Computed values

At the ωB97X-D3(BJ) level, gaseous MoCl5(hmds)⁻ (doublet, anion of: (bis(trimethylsilyl)amido)pentachloromolybdenum) shows a maximum Cl–Mo–N valence angle of 165 °.